{"compound": "NiGa2O4", "space_group": "I41/amd, #141", "system": "Ti_Ga center, 1 in every 8 substituted", "method": "HSE06 hybrid DFT", "remark": "doubtful", "net spin magnetisation per cell [Bohr magnetons]": 7, "maximum local spin moment [Bohr magnetons]": 1.755}
{"compound": "A15 Nb3Si", "space_group": "Pm-3n", "method": "r2SCAN meta-GGA", "density of states within about 0.4 eV of the Fermi energy [states/eV per atom]": 1.028}
{"compound": "Ag9In5", "space_group": "P3m1, #156", "system": "Al_In center (site 2 of 5), with 6.67% aluminum", "method": "r2SCAN meta-GGA", "density of states within about 0.4 eV of the Fermi energy [states/eV per atom]": 0.314}
{"compound": "Mg2ScZn9", "space_group": "C2/m, #12", "system": "Sc_Mg (q = 0) center, 36-atom host supercell, chemical potentials taken from the elemental phases", "method": "DFT-LDA", "remark": "doubtful: it includes the strain energy of another functional's geometry", "energy of formation [eV]": -1.24}
{"compound": "Pt2AuCu", "space_group": "P63/mmc, #194", "method": "DFT (PBEsol)", "ΔHf [eV atom⁻¹]": -0.06}
{"compound": "TiHfTaSe6", "space_group": "Cm, #8", "system": "nanosheet, thickness 1 layer", "method": "rVV10", "ΔHf [eV atom⁻¹]": -0.91}
{"compound": "RhPt4(110)", "space_group": "I4/m, #87", "system": "4.4 Å thick film", "method": "r2SCAN meta-GGA", "average nearest-neighbor distance ⟨dNN⟩ [Å]": 2.657, "height difference between the highest and lowest nuclei in the film [Å]": 3.143, "shortest interatomic distance d_min [Å]": 2.638}
{"compound": "anticotunnite Li2S(010)", "system": "9.4 Å thick film", "method": "rSCAN", "remark": "doubtful: it includes the strain energy of another functional's geometry", "specific surface energy [J/m2]": 0.61}
{"compound": "AgTlI2", "space_group": "I4/mcm, #140", "system": "V_Tl (q = 0) center, 32-atom host supercell, chemical potentials taken from the elemental phases", "method": "r2SCAN meta-GGA", "energy of formation [eV]": 1.88}
{"compound": "PtZn3(100)", "space_group": "Pmmn, #59", "system": "8.7 Å thick film", "method": "r2SCAN meta-GGA", "work function [eV]": 4.79}
{"compound": "Cs2NaTiCl6", "space_group": "Fm-3m, #225", "method": "DFT (PBEsol)", "remark": "without LO-TO splitting", "highest optical phonon frequency at Γ [1/cm]": 301}
{"compound": "Mg3AuZn2(110)", "space_group": "P4/mmm, #123", "system": "7.0 Å thick film", "method": "WC", "remark": "doubtful", "density of states within about 0.2 eV of the Fermi energy [states/eV per atom]": 0.403}
{"compound": "SnGe4Se4Te", "space_group": "Cm, #8", "system": "V_Ge (q = 0) center (site 3 of 4), 30-atom host supercell, chemical potentials taken from the elemental phases", "method": "r2SCAN meta-GGA", "remark": "doubtful: it includes the strain energy of another functional's geometry", "energy of formation [eV]": -0.05}
{"compound": "YPdBC", "space_group": "P4/nmm, #129", "method": "PET-MAD-S 1.6 (machine-learned potential)", "atomic volume [Å3/atom]": 13.6}
{"compound": "U2O4BrCl", "system": "nanosheet", "method": "DFT (PBEsol)", "net spin moment [μB per atom]": 0.25}
{"compound": "kesterite-type Cu2ZnGeTe4", "system": "Rh_Cu center (site 2 of 2), 1 in every 8 substituted", "method": "r2SCAN meta-GGA", "lattice constant a [Å]": 6.033, "unit-cell edge length c [Å]": 12.00, "⟨dNN⟩ (dopant site, 4-fold coordination) [Å]": 2.547, "relative change in volume per atom [%]": 0.349}